Formula & Space group & Case & Method & Remark & Result \\
\hline
hexagonal Y$_{2}$MnGa$_{3}$ & P6$_{3}$/mmc & (10$\bar{1}$0) surface plane, film thickness 4.8 Å & r2SCAN meta-GGA & - & γ$_{surf}$ 1.09 J/m^2 \\
tetragonal SrCu$_{2}$As$_{2}$ & P4/nmm & (100) surface plane, film thickness 10.6 Å & HSE12s & - & workfunction 4.08 eV \\
Ba$_{3}$Al$_{2}$Sn$_{2}$ & - & (100) film, about 11 Å thick, with gallium in place of the outermost aluminum & DFT (PBEsol) & - & average DOS within approximately ±0.2 eV of the Fermi level 0.990 states/eV per atom \\
orthorhombic Cs$_{2}$MgPbAsP & Pmm2 & - & WC & - & average DOS within approximately ±0.4 eV of the Fermi level 0.216 states/eV per atom \\
Mg2Si & Pnma & (010) surface, 6.3 Å film & r2SCAN meta-GGA & doubtful & workfunction 4.34 eV \\
trigonal Pt$_{3}$Cu$_{2}$ & P$\bar{3}$m1 & (10$\bar{1}$0) surface plane, film thickness 7.0 Å & MEAM (force field) & - & γ$_{surf}$ 1.88 J/m^2 \\
tetragonal MgBePbGeP$_{4}$ & I$\bar{4}$ & - & M05 & - & calculated E$_{gap}$ 2.00 eV \\
monoclinic Na$_{2}$ZnO$_{2}$ & P2$_{1}$/c & Li$_\text{Na}$ center (site 1 of 2), on 1 of 16 sublattice sites & r2SCAN meta-GGA & - & calculated largest energy gap near the Fermi level 2.061 eV; calculated HOMO-LUMO gap 2.061 eV \\
Cs2Au4AsP & Amm2 & - & N12 & - & highest Γ-point phonon frequency of the simulation cell 346.7 cm-1; CsAu$_{2}$P–CsAu$_{2}$As mixing energy (Cmcm endmembers as reference) 3.883 meV per atom \\
tetragonal Pd$_{4}$In$_{3}$Al & P4/mmm & (110) surface plane, film thickness 4.4 Å & r2SCAN meta-GGA & - & workfunction 4.54 eV \\
monoclinic ScGaAl$_{2}$N$_{4}$ & Pm & - & DFT (PBEsol) & - & ε$_{s}$ 10.7 \\
tetragonal NpAsTe & P4/nmm & - & r2SCAN meta-GGA & - & average DOS within approximately ±0.2 eV of the Fermi level 1.398 states/eV per atom; near-E$_{F}$ spin polarization 88.95 %; largest atomic spin magnetic moment 3.477 μ_B \\
epsilon-indium monoselenide & P$\bar{6}$m2 & Al$_\text{In}$ center (site 2 of 2), on 1 of 16 sublattice sites & DFT-LDA & doubtful: it includes the strain energy of another functional's geometry & substitution energy -0.42 eV \\
BaYF5 & P4/mmm & Ti substituting for Y, 1 in 4 & r2SCAN meta-GGA & - & calculated largest energy gap near the Fermi level 3.293 eV; calculated HOMO-LUMO gap 0.629 eV \\
monoclinic InAl$_{2}$As$_{3}$ & Cc & Pb$_\text{Al}$ center (site 1 of 2), on 1 of 12 sublattice sites & PET-OMat-S (machine-learned potential) & - & substitution energy 1.64 eV \\
HfTiN2 & P-3m1 & Ta substituting for Hf (site 2 of 2), 16.7% Ta & r2SCAN meta-GGA & - & average DOS within approximately ±0.4 eV of the Fermi level 0.364 states/eV per atom \\
rhombohedral TiW & R3 & H$_\text{i}$ (q = 0) center, calculated in a cell of 32 atoms & HSE06 hybrid DFT & doubtful: the average over energy may be far from the value at the Fermi level itself, and can even change the other way & average DOS within approximately ±0.4 eV of the Fermi level 0.608 states/eV per atom \\
B3 beryllium selenide & - & Bi$_\text{Be}$ center, on 1 of 27 sublattice sites & r2SCAN meta-GGA & doubtful & substitution energy 5.43 eV \\
tetragonal Zr$_{2}$NbPt$_{9}$ & P4/mmm & Nb$_\text{Pt}$ (q = 0) center (site 4 of 4), calculated in a cell of 24 atoms & r2SCAN+rVV10 & doubtful: the average over energy may be far from the value at the Fermi level itself, and can even change the other way & average DOS within approximately ±0.4 eV of the Fermi level 0.385 states/eV per atom \\
WMoRu3Co3 & P-6m2 & - & HSE12 & - & average DOS within approximately ±0.4 eV of the Fermi level 0.351 states/eV per atom \\
In8Al & I4/mmm & (100) surface, 15.2 Å film & HSE06 hybrid DFT & doubtful & average DOS within approximately ±0.2 eV of the Fermi level 0.417 states/eV per atom \\
orthorhombic TaNb$_{5}$W$_{4}$Mo$_{4}$ & Amm2 & - & r2SCAN meta-GGA & - & volume per atom 16.6 Å³/atom \\
tetragonal TaNb$_{2}$O$_{6}$ & P4$_{2}$/mnm & - & PBEsol+DMFT & - & max. long-lived d moment (PM state) 0.197 μ_B; max. d-shell μ$_{inst}$ 1.443 μ_B; m*/m$_{band}$ 1.233 \\
rhombohedral Mg$_{2}$Au$_{4}$AgAl & R$\bar{3}$m & (11$\bar{2}$0) surface plane, film thickness 11.4 Å & HSE06 hybrid DFT & doubtful: it includes the strain energy of another functional's geometry & γ$_{surf}$ 0.89 J/m^2 \\